First-principles data

When Na6Cu3Ti2GeO12 (#12) is calculated with HSE06, on the structure from r²SCAN+U, the electronic permittivity is 3.87.

We ran r²SCANh on RbHf6(CN2)2F21 (#8) and found that its electronic permittivity is 2.42, its lowest optical vibration at Γ is 20 cm⁻¹ and its highest vibration at Γ, with the longitudinal shift is 2311 cm⁻¹.